First-principles data

| Crystal | Case | Functional | Remark | Result |
|---|---|---|---|---|
| the reaction MoO2I2* → MoOI2* + O* on Mo(321) precovered with 10.8 H per nm² | 1.11 nm² cell | harmonic transition-state theory on rev-vdW-DF2 | this method missed its lab check on clean surfaces' barriers; the layer rearranges into a higher form than its reference, and a lower one may exist; may be too fast, as any rise to the separated fragments isn't counted | log10(reaction probability per collision from the gas) at 300 °C, site blocking by the layer ignored 0.0 |
| RuOF₄* → RuF₄* + O* on Ru(0001) precovered with 15.7 Zn/nm² | supercell area of 1.02 nm² | harmonic transition-state theory on RPBE//rev-vdW-DF2 | the barrier may be far too high, as the path may not begin at the reactant's lowest pose; may be too fast, as any rise to the separated fragments isn't counted | log10 of the fraction of gas-phase collisions with the surface that lead to reaction at 300 °C 0.0 |
| reaction Rh(EtCp)(chd)* → Rh(cyclo[CH2CHCHCHCHCH])(EtCp)* + H* on Rh(211) precovered with 7.9 O per nm² | 1.78 nm² cell, chd: 1,3-cyclohexadiene | harmonic transition-state theory on RPBE//rev-vdW-DF2 | the layer rearranges into a higher form than its reference, and a lower one may exist; may be too fast, as any rise to the separated fragments isn't counted | log10(reaction probability per collision from the gas) at 300 °C, site blocking by the layer ignored -32.5 |
| reaction Cu(P(CH3)3)(acac)* → Cu(CH3C(O)CHC(CH2)O)(P(CH3)3)* + H* on Al-terminated θ-CuAl2(001) precovered with 2.7 CH3CH(CH2)CH3 per nm² | 1.83 nm² cell, acac: acetylacetonate | harmonic transition-state theory on rev-vdW-DF2 | this method missed its lab check on clean surfaces' barriers; the surface itself rearranges; the layer rearranges into a higher form than its reference, and a lower one may exist; the search may have missed a lower arrangement of the layer; may be too fast, as any rise to the separated fragments isn't counted | log10(reaction probability per collision from the gas) at 300 °C, site blocking by the layer ignored 0.0 |
| reaction Ir(EtCp)(chd)* → Ir(chd)* + (EtCp)* on Ir(111) precovered with 5.6 NH per nm² | 1.61 nm² cell, chd: 1,3-cyclohexadiene | harmonic transition-state theory on rev-vdW-DF2 | this method missed its lab check on clean surfaces' barriers; counts from the reactant's rearranged layer; the top may be too high, as its layer is in a higher form than the reactant's; the search may have missed a lower arrangement of the layer; the path may rise further; only an estimate, as no saddle converged; may be too fast, as any rise to the separated fragments isn't counted | log10(reaction probability per collision from the gas) at 300 °C, site blocking by the layer ignored -11.4 |
| the reaction Si3H8* → SiH3SiHSiH3* + H* on Si-terminated tetragonal WSi2(112) precovered with 6.4 Br per nm² | 1.24 nm² cell | harmonic transition-state theory on RPBE//rev-vdW-DF2 | the layer has a lower arrangement that the search missed; the surface itself rearranges; the layer rearranges into a higher form than its reference, and a lower one may exist | log10(reaction probability per collision from the gas) at 300 °C, site blocking by the layer ignored -25.7 |
| SiH₃CH₃(ads) → SiH₂CH₃(ads) + H(ads) on Si-terminated PtSi(011), axes b < a < c, at an F precoverage of 7.6 nm⁻² | supercell area of 1.58 nm² | harmonic transition-state theory on r²SCAN+rVV10//rev-vdW-DF2 | the same calculation in rev-vdW-DF2 missed its lab check on clean surfaces' barriers; the layer has a lower arrangement that the search missed; the saddle has no imaginary mode on a rigid slab; the surface itself rearranges; counts from the reactant's rearranged layer; the top may be too high, as its layer is in a higher form than the reactant's; may include a further rebuilding of the surface; any barrier to entering the layer is left out | log10(reaction probability per collision from the gas) at 300 °C, site blocking by the layer ignored -5.1 |